DFT results

1. otherwise uncovered germanium (001) surface with 2×1 periodicity, reaction SbH* → Sb* + H* (decomposition of an adsorbed fragment; the group's H moves to a surface Ge atom that is three or more bonds from its site) bridging neighbouring atoms of two dimers in one row (Ge and Ge), cell cross-section 2.56 nm² parallel to the surface: transition-state theory on HSE06-D3(BJ)//r2SCAN+rVV10 (remark: r2SCAN+rVV10 missed its lab check on barriers) log10[k(300 °C)/s⁻¹] 2.2, log10[k(400 °C)/s⁻¹] 4.0, log10[k(500 °C)/s⁻¹] 5.2
2. regular Si–Si bond with an extra F near the interface of SiO2 on Si0.25Ge0.75(001) at its own relaxed lattice constant, depth in Si0.25Ge0.75 = 0.7 Å, relative to interface 2: HISS (remark: one site in one model; the passivant doesn't stay bonded at the defect; the defect moves or rebonds away from this site; not checked against measurements) energy of reaction for passivation, with the atomic chemical potential fixed by F2 molecules and EF at the centre of the Si0.25Ge0.75 band gap (negative if energy is released) -3.35 eV, passivation reaction energy (negative if exothermic) from HF, releasing 1/2 H2, Fermi level at mid-gap of Si0.25Ge0.75 -0.31 eV
3. cubic BP (boron phosphide) [F-43m], stretched along [111], otherwise unconstrained: r2SCAN volume change at 15% tensile strain 13.7 %, volume change at 17.5% tensile strain 16.1 %
4. cluster of 5 Au atoms on bare CoSi2(111) ending in Si-Co-Si, minimum-energy piled-up or vertical arrangement: r2SCAN+rVV10 shortest Au-Au distance in the cluster 2.69 Å, nearest-neighbour distance to surface Si 2.46 Å, qB(cluster) -1.44 e, sum of the Hirshfeld spin moments of the cluster atoms 0.0 μB, cluster–substrate binding energy excluding the relaxation of the detached cluster (positive = bound) 11.37 eV
5. amorphous gallium zinc oxide with an atomic Ga:Zn ratio of 2:1, O atom (bonded to 2 Ga and 1 Zn; 3.35 Å from the defect) at an O vacancy (charge 0; the missing O was bonded to 2 Ga and 1 Zn; nearest metals Ga at 1.5 Å, Ga at 1.6 Å, Zn at 2.4 Å, Zn at 3.1 Å and Ga at 3.2 Å): LAK on r2SCAN geometries (remark: such values missed their lab check; a learned potential made the glass; the sign means little, as η is near 1) C_Q(¹⁷O) 5.05 MHz
6. hydroxylated rutile SnO2(110), with 4.7 terminal OH and 4.7 bridging OH per nm², reaction OH* + N2H4 → NHNH2* + H2O (surface group's replacement), 1.29 nm² cell: r2SCAN+rVV10 (remark: not checked against measurements; sensitive to the slab's thickness) precursor-state adsorption energy before reaction (negative = bound) -0.68 eV, energy of reaction from isolated reactants to isolated products, at the best site identified -0.06 eV, reaction energy from separated reactants to adsorbed products, before desorption -0.27 eV
7. GaN (gallium nitride), calcium substitutional on gallium next to a sulfur substitutional on nitrogen, charge +1, spin 1/2, about Cs symmetry, nucleus: S with 3 Ga at 2.23 to 2.24 Å and 1 Ca at 2.53 Å, part of the defect, 3.55 Å from the atom with the most spin: r2SCAN on HSE06 geometries ³³S quadrupolar coupling constant CQ 11.1 MHz, spin-up minus spin-down electron count in the atom's Voronoi cell 0.005 electrons
8. Si (silicon), substitutional tin dopant next to a substitutional tellurium dopant, ground-state structure at each charge state q: HSE06 formation energy change ΔE_form at the VBM for defect charge +1 and a -1.5% hydrostatic change in cell volume 216 meV, formation energy change ΔE_form at the VBM for defect charge +1 and a +1.5% hydrostatic change in cell volume -212 meV, formation energy shift for q = +1 at EF = EV under -2% in-plane biaxial strain on (001), energetically preferred orientation 421 meV, formation energy shift for q = +1 at EF = EV under +2% in-plane biaxial strain on (001), energetically preferred orientation -233 meV, formation enthalpy change of the defect in charge state +1 with uniaxial loading along [110] to -1% strain, preferred orientation, Fermi energy at the valence-band edge 136 meV, formation enthalpy change of the defect in charge state +1 with uniaxial loading along [110] to +1% strain, preferred orientation, Fermi energy at the valence-band edge -75 meV
9. bare (001) facet of the β polymorph of Mo2N, ordered monolayer of the carboxylic acid C9H18O2 (R-COOH → RCOO* + ½ H2, R = octyl), 5.54 molecules/nm², 1 per cell: BEEF-vdW on rev-vdW-DF2 geometries (remark: not checked against measurements; r2SCAN+rVV10's magnetism here may be an artefact) bare-substrate work function 4.06 eV
10. α-cristobalite SiO2(101) with a single-silanol density of 4.9 nm⁻², band of the Mo-N stretch of N bonded to two C and Mo (3 modes per cell) at the reacting site after the step O-H* + Mo(NMe2)4 → O-Mo(NMe2)3* + HNMe2, cell covering 1.6 square nanometres: r2SCAN+rVV10 (remark: such values missed their lab check in r2SCAN+rVV10; the product may have lower forms; less sure, as it couples to atoms that were held) ω_harm (intensity-weighted mean) 549 1/cm, harmonic frequency ω of the deuterated analog (D for H) 488 1/cm
11. amorphous indium gallium oxide with an atomic In:Ga ratio of 2:1, O atom (bonded to 3 In and 1 Ga; 2.59 Å from the defect) (the higher in coupling of 2 such) at an O vacancy holding two H (charge 0; as two H on metals; the missing O was bonded to 1 In and 2 Ga; nearest metals Ga at 1.9 Å, Ga at 2.0 Å, In at 2.5 Å, In at 3.1 Å and In at 3.3 Å): LAK on r2SCAN geometries (remark: such values missed their lab check; a learned potential made the glass) C_Q(¹⁷O) 1.42 MHz
12. cubic BeCu [Pm-3m], shear plane (112), shear direction [-1-11], remaining stresses zero: r2SCAN (remark: the structure may change to another form before the highest stress) volume strain εV under 31.5% applied shear strain 1.8 %, volume strain εV under 35% applied shear strain 2.1 %
13. interstitial O near the SiO2/Si(111) interface, 0.9 Å into the Si from interface 1, bonded to 2 Si at charge 0: HSE06 (remark: one site in one model; the defect moves or rebonds away from this site) total spin moment in charge state 0 0.00 μB, O–Si bond length, the shortest bond of the O atom, in charge state 0 1.602 Å, intrinsic atomic orbital charge, O atom, q = 0 -0.94 e
14. Sc–N bond breaking in Sc(OH)2(H2O)-NHSc(OH)2(H2O) (ScN model cluster) by H2O2(aq) with its O–O bond retained, 3 additional explicit water molecules, 1 M etchant, pathway in which the metal first binds the incoming group: ωB97M-V/SMD//B3LYP-D4 (remark: this method missed its lab check; the metal has fewer neighbors than in many solids, so may react far more easily than its film; the metal may hold too few waters; ωB97M-V's barriers on metals are below measured ones; forms with a further bridge, which can be much lower, were left out) gas-phase electronic component of the free-energy barrier at 25 °C 25.4 kJ mol⁻¹, implicit solvation contribution to the free energy barrier at 25 °C 27.3 kJ mol⁻¹, contribution of the zero-point energy change to the free energy of activation at 25 °C -0.7 kJ mol⁻¹, entropic barrier −TΔS‡ at 25 °C 8.9 kJ mol⁻¹
15. zincblende ZnO with 2.08% Sn and 2.08% charge-compensating vacancies on the cation sublattice, fully relaxed, single Zn46SnO48 SQS: r2SCAN (remark: not checked against measurements) cell parameter a 4.563 Å
16. InP (indium phosphide) [F-43m], ordered alloy with N on 1 of 8 P sites, neutral In8P7N supercell, space group F-43m, (111)[11-2] shear, all other stress components relaxed: r2SCAN τ_true(γ = 21%) 3.61 GPa, τ_true(γ = 24.5%) 3.89 GPa, τ_true(γ = 28%) 4.12 GPa, τ_true(γ = 31.5%) 4.27 GPa, τ_true(γ = 33.2%) 4.23 GPa, τ_true(γ = 35%) 4.05 GPa
17. V_O plus 2 N replacing 2 neighboring O, near the a-HfO2/a-SiO2 heterointerface, within non-crystalline HfO2, 1.2 Å from interface no. 1: TASK (remark: one site in one model; a metastable level in HSE06; a nearby site is lower; a lower state of another sort isn't counted; the same calculation in HSE06 missed its lab check) thermodynamic transition level ε(+1/0) relative to the valence band maximum of amorphous HfO2 0.94 eV
18. cubic Ir (iridium) [Fm-3m], vacancy-mediated beryllium diffusion, Ir-site substitutional–vacancy pair, vacancy also on the Ir site: PBEsol on r2SCAN geometries (remark: the same calculation in r2SCAN missed its lab check on differences between solutes) diffusion activation energy at the equilibrium vacancy concentration 3.86 eV, extrinsic diffusion activation energy (fixed vacancy concentration) 2.02 eV
19. near-interface C vacancy at nitrided SiO2 on the polar faces of 4H-SiC, 0.8 Å into the 4H-SiC from interface 2, the C face, (000-1), of 4H-SiC against nitrided SiO2, at a site bonded to 1 O + 3 Si: TASK (remark: one site in one model; a metastable level in HSE06; the defect moves or rebonds away from this site; the same calculation in HSE06 missed its lab check) +2/+1 CTL referenced to the 4H-SiC VBM 0.63 eV
20. H-containing amorphous SiOCN (11 at.% H, simulated as Si40O40N18C10H14), reaction Si-C + HCl → Si-Cl + H-C of one molecule with one Si-C bond, one bond selected for low ETS, r = 1.98 Å, θ(Si–C–X) = 101°/102°/140°, nearest neighbors of attacked Si: 3 O and 1 C, of leaving C: 2 H and 2 Si: r2SCAN+rVV10 (remark: the glass is a bond-switching model; includes a lasting rearrangement of the glass; a higher saddle may lie on the way) change in zero-point energy from the isolated gas molecule and empty glass to the transition state 0.13 eV
21. amorphous gallium zinc oxide with an atomic Ga:Zn ratio of 5:1, Ga atom (neighbours O at 1.86, 1.87 and 1.93 Å; H at 1.53 Å; nearest metal Ga at 2.81 Å; 1.53 Å from the defect) at interstitial H (charge -1; as H on metal; nearest metals Ga at 1.5 Å, Zn at 2.2 Å, Ga at 2.7 Å, Ga at 3.0 Å and Ga at 3.3 Å): LAK on r2SCAN geometries (remark: such values missed their lab check; a learned potential made the glass; usually not the lowest form at this charge; includes a lasting rearrangement of the glass) ⁷¹Ga quadrupole coupling C_Q (eQV_zz/h) -32.2 MHz, electric-field-gradient (EFG) asymmetry η 0.72
22. an extra Ag atom in amorphous LaAlO3, charge +1, mean over cells: RPA on r2SCAN's orbitals (remark: not checked against measurements; a learned potential made the glass; from 1 of 2 cells) correction to the r2SCAN barrier for migrating 10 Å from the lowest-energy site 0.03 eV
23. amorphous Ga-Zn oxide (Ga:Zn = 1:2), O atom (bonded to 1 Ga and 2 Zn at 1.87 to 2.03 Å), defect-free, quenched sample 4: r2SCAN (remark: such values missed their lab check; a learned potential made the glass) C_Q(¹⁷O) 4.81 MHz, electric-field-gradient (EFG) asymmetry η 0.63
24. atomic Fe on a single ZrS2 sheet (1T polytype, isolated adatom): rev-vdW-DF2 (remark: the same calculation in r2SCAN+rVV10 missed its lab check on metal adatoms) adatom adsorption energy, E_ads = E(slab+atom) − E(slab) − E(atom) -4.227 eV
25. anatase TiO2 (I41/amd) with Sn on 6.25% of the Ti sites (1.8×10²¹ cm⁻³), periodic array of neutral dopants, at the undoped r2SCAN lattice, no spin-orbit coupling: LAK on r2SCAN geometries (remark: not checked against measurements) doped-to-undoped conduction band velocity ratio at the filling level for one electron per dopant, corrected for supercell band folding 1.02, unfolded conduction band (CB) weight at the Fermi level for an electron density equal to the dopant density 86 %, fraction of conduction-band weight on tin at the level one electron per dopant would fill to 0.0 %, site-projected conduction-band weight (replaced atom, before doping, at the level reached with one electron per dopant) 6.0 %
26. β-ZrF4(100) bearing one additional ZrF4 unit, reaction Zr(tfac)* + 3 F* → ZrF3(tfac)(g) (tfac = trifluoroacetylacetonate) at the added Zr atom (originally bonded to 6 F), simulation cell with a 1.54 nm² cross-section parallel to the surface: HSE06-D3(BJ)//r2SCAN+rVV10 (remark: not checked against measurements) desorption energy of the volatile etch product 2.24 eV
27. TiSi2O6 (amorphous), reaction Si-O + H2O → Si-OH + H-O of one molecule with one Si-O bond, attack at the Si of one SiO4 unit, 1.61 Å bond taken as typical, leaving O shared by 2 Si with a bridging angle of 134°: r2SCAN+rVV10 (remark: a learned potential made the glass; the attacked bond doesn't fully break) computed zone-centre energy gap of the cell at the reaction's saddle point 3.63 eV, computed zone-centre energy gap of the cell at the product geometry 3.74 eV
28. a single Au adatom at a B step (with a triangular microfacet) of Ti(0001): PBEsol (remark: the same calculation in r2SCAN+rVV10 missed its lab check on barriers) Ed on the upper terrace (hop mechanism) 0.083 eV, energy barrier for hops parallel to the step, at its lower edge 0.187 eV, Ea for step descent by hopping (initial state at the upper step edge) 0.809 eV, EES (hopping), descent saddle relative to terrace saddle 0.808 eV, interlayer diffusion barrier by the exchange (push-out) mechanism, from the upper step edge 0.263 eV, saddle-point energy for step descent by exchange relative to the terrace-diffusion saddle point 0.262 eV
29. bare Pt(111), ordered monolayer of the carboxylic acid C11H5F17O2 (R-COOH → RCOO* + ½ H2, R = 1H,1H,2H,2H-perfluorodecyl): BEEF-vdW on rev-vdW-DF2 geometries (remark: this kind of calculation missed its lab check) packing density with the lowest energy per molecule among 2.5, 3 and 3.75 2.50 molecules/nm²
30. bare NiSi(010), in the setting Pnma, whose b is the shortest axis, F atom (bonded to Si of the surface; one of 3 alike) of reacted ClF3 (split into Cl (on Si) and 3 × F (on Si)), coverage 0.89 per nm²: r2SCAN ΔSCF on r2SCAN+rVV10 geometries (remark: not checked against measurements; the thin slab distorts; the surface is metastable, as it has a lower form; other products may be lower) ΔEB(F 1s) + Φ(adsorbate-free surface), relative to the average over 3 F bonded to Cl in gaseous ClF3 -3.61 eV, initial-state part of the F 1s shift (relative to F bonded to Cl in gaseous ClF3, a mean over 3 such atoms, after adding the adsorbate-free surface's work function) -1.57 eV, final-state (screening) part of the F 1s shift (relative to F bonded to Cl in gaseous ClF3, a mean over 3 such atoms, after adding the adsorbate-free surface's work function) -2.04 eV
31. In_2 adsorbed on the (2×1) O/W(110) surface with 0.50 ML O in triply coordinated sites, lowest-energy structure found, unreacted with the surface: r2SCAN+rVV10 (remark: this method missed its lab check) island binding energy per atom with respect to well-separated adatoms (> 0 if bound) 0.07 eV, ΔE for detaching one adatom to infinite separation on the surface 0.15 eV, binding energy per atom relative to free atoms (positive = bound) 2.82 eV
32. monoclinic zirconia [P21/c], fluorine substitutional on oxygen next to a hafnium substitutional on zirconium, net charge 0, electron spin 1/2, host O site with 3 bonds to Zr averaging 2.09 Å, symmetry close to C1: DD-PBE0 on HSE06 geometries summed spin population Σρ(F) 0.04 electrons, summed spin population Σρ(Hf) 0.00 electrons, summed spin population Σρ(O) 0.26 electrons, summed spin population Σρ(Zr) 0.69 electrons